Calculated properties

The etch step (*O)3Si(CH3) + HF(g) + HF(g) → (*O)3SiF + CH4(g) + HF(g) (HF replacing CH3, with a second HF as the proton's relay) on amorphous SiO₂ with a surface Si-CH₃ density of 4.1 nm⁻² (Si site with initial Si-O bond lengths of 1.61, 1.64 and 1.66 Å and Si-C of 1.84 Å, cleavage of the 1.84 Å bond, 1.45 nm² surface cell) was studied in HSE06-D3(BJ)//r²SCAN+rVV10 (remark: not checked against measurements; may include the release of crowding strain; one patch of a glass that a learned potential made; one site of one small amorphous model), where its ΔE (separated reactants → separated products) equals -1.55 eV, its E(adsorbed products) − E(separated reactants) equals -2.06 eV and its ΔE_des for removal of both gas-phase products equals 0.51 eV.